Calculated properties

| Formula | Space group | Case | Functional | Remark | Result |
|---|---|---|---|---|---|
| orthorhombic Sn5Pb3Si2 | Imm2, No. 44 | -4.5% (010) biaxial strain, out-of-plane dimension fixed | SevenNet-0 (machine-learned potential) | doubtful: it relaxed to a cell whose proportions differ from the given one's by over 8% | energy relative to the unstrained structure 41.13 meV/atom; mean in-plane stress (negative in compression) -4.557 GPa |
| orthorhombic InGa3Al2N6 | C222, No. 21 | ε_biax = -3% in the (001) plane | PBEsol | - | energy relative to the unstrained structure 16.85 meV/atom; mean in-plane stress (negative in compression) -8.002 GPa |
| TiPt2S5Se | P3m1 | +2% biaxial strain in the (0001) plane | r2SCAN+D3(BJ) | - | energy relative to the unstrained structure 9.281 meV/atom; mean in-plane stress (negative in compression) 3.857 GPa |
| tetragonal Cs2ScI5 | P4/mmm, No. 123 | -1.5% [001] uniaxial strain | PBEsol | - | energy relative to the unstrained structure 1.192 meV/atom; longitudinal stress in uniaxial tension (+) or compression (−) -0.525 GPa |
| A15 Ti3Sb | - | ε_biax = -2.4% in the (001) plane | PET-OMat-S (machine-learned potential) | - | energy relative to the unstrained structure 12.04 meV/atom; mean in-plane stress (negative in compression) -4.811 GPa |
| rhombohedral Cr3Mo3Si2 | R-3, No. 148 | +1% [1-100] uniaxial strain | CHGNet 0.3.0 (machine-learned potential) | - | energy relative to the unstrained structure 0.662 meV/atom; longitudinal stress in uniaxial tension (+) or compression (−) 1.549 GPa |
| monoclinic W2Mo2NbCrC6 | Cm, No. 8 | ε_biax = -2.4% in the (001) plane | PET-OMAD-S (machine-learned potential) | - | energy relative to the unstrained structure 27.60 meV/atom; mean in-plane stress (negative in compression) -18.49 GPa |
| monoclinic Fe5Co3NiPd | Cm, No. 8 | under uniaxial strain of +1.5% in the [010] direction, other dimensions fixed | PBEsol | doubtful | energy relative to the unstrained structure 2.607 meV/atom |
| tetragonal Ni5CuGa4 | P4/mmm, No. 123 | -2.4% (001) biaxial strain, out-of-plane dimension fixed | PBEsol | doubtful | energy relative to the unstrained structure 16.15 meV/atom |
| rhombohedral CdHgS2 | R3m, No. 160 | +1.5% (10-10) biaxial strain, out-of-plane dimension fixed | r2SCAN | - | energy relative to the unstrained structure 4.626 meV/atom; mean in-plane stress (negative in compression) 1.866 GPa |
| tetragonal Zr3Co2Cu | P4/mmm, No. 123 | ε_biax = +0.5% in the (001) plane | MACE-MPA-0 (machine-learned potential) | - | energy relative to the unstrained structure 0.338 meV/atom; mean in-plane stress (negative in compression) 0.652 GPa |
| Ga4NP2As | Cm | -1.5% uniaxial strain along [001] | SOGGA | - | energy relative to the unstrained structure 1.779 meV/atom; longitudinal stress in uniaxial tension (+) or compression (−) -2.083 GPa |
| tetragonal LaZrPd6 | P4/mmm, No. 123 | -0.75% [100] uniaxial strain | MACE-MPA-0 (machine-learned potential) | - | energy relative to the unstrained structure 0.495 meV/atom; longitudinal stress in uniaxial tension (+) or compression (−) -1.191 GPa |
| rhombohedral V2CAs2 | R-3m, No. 166 | ε_biax = -0.75% in the (0001) plane | r2SCAN+D3(BJ) | - | energy relative to the unstrained structure 1.583 meV/atom; mean in-plane stress (negative in compression) -2.293 GPa |
| cubic perovskite SrTaO3 | Pm-3m | +4.5% biaxial strain in the (110) plane | PET-MAD-S 1.6 (machine-learned potential) | - | energy relative to the unstrained structure 45.36 meV/atom; mean in-plane stress (negative in compression) 11.51 GPa |
| orthorhombic Zr8Co3Cu | C222, No. 21 | ε_biax = -0.5% in the (010) plane | EAM (force field) | - | energy relative to the unstrained structure 0.573 meV/atom; mean in-plane stress (negative in compression) -1.021 GPa |
| RbFeGaF6 | P312 | +1.2% shear strain between [0001] and [1-100] | HSE06 | doubtful: the cells may differ in a second way, such as a distortion that only some of them made, so their differences needn't come from the stated change | energy relative to the unstrained structure 0.038 meV/atom |
| trigonal Cd7BeS6Se2 | P3m1, No. 156 | ε_biax = +1% in the (11-20) plane | MACE-MPA-0 (machine-learned potential) | - | energy relative to the unstrained structure 1.229 meV/atom; mean in-plane stress (negative in compression) 0.778 GPa |
| AuAgCl6 | P312 | +2.25% biaxial strain in the (0001) plane | PET-MAD-S 1.6 (machine-learned potential) | - | energy relative to the unstrained structure 3.546 meV/atom; mean in-plane stress (negative in compression) 1.026 GPa |
| monoclinic Cs4CdZnGe2 | C2/m, No. 12 | ε_biax = +1.5% in the (001) plane | PET-OMAD-S (machine-learned potential) | - | energy relative to the unstrained structure 1.318 meV/atom; mean in-plane stress (negative in compression) 0.364 GPa |
| rhombohedral GeSb6S10 | R-3m, No. 166 | ε_biax = -3% in the (0001) plane | rev-vdW-DF2 | - | energy relative to the unstrained structure 15.45 meV/atom; mean in-plane stress (negative in compression) -3.522 GPa |
| tetragonal Sr2ZrPt3Sb4 | P-4m2, No. 115 | ε_biax = +2.4% in the (001) plane | PBEsol | doubtful | energy relative to the unstrained structure 8.009 meV/atom |
| In4AsPSb2 | I-4 | +0.75% shear strain between [001] and [110] | SG4 | - | energy relative to the unstrained structure 0.158 meV/atom; shear component of the stress tensor 0.224 GPa |
| tetragonal Ni3Ga | I4/mmm, No. 139 | +0.75% [110] uniaxial strain | PET-MAD-S 1.6 (machine-learned potential) | - | energy relative to the unstrained structure 0.314 meV/atom; longitudinal stress in uniaxial tension (+) or compression (−) 1.273 GPa |